First-principles data

formula	symmetry	method	result
Pt₃Ge₂Si₂	No. 12	DFT (r2SCAN)	unscreened plasma energy of free electrons 4.81 eV; least unscreened plasma energy over polarisations 3.56 eV; lowest plasmon 20.11 eV; sunlight absorbed by an opaque piece 43 %; daylight through a 10 nm film 23 %; width of hyperbolic range 0.00 eV
Cs₃B₃Se₁₀	No. 2	r2SCAN with spin–orbit coupling	valence spin splitting 0.00 meV; valence spin splitting coefficient α 0.00 eV Å; conduction spin splitting 0.00 meV; conduction spin splitting coefficient α 0.00 eV Å
Rb2InPuO6	Fm-3m	hybrid DFT (HSE06)	calculated least direct gap 2.62 eV
Ni3Si2O5(OH)4	P31m	r2SCAN+U+rVV10	effective density of valence states at 300 K 2.7e+20 per cm³; distance to the next valence band of its spin 0.00 eV; distance to the valence top of the other spin 0.93 eV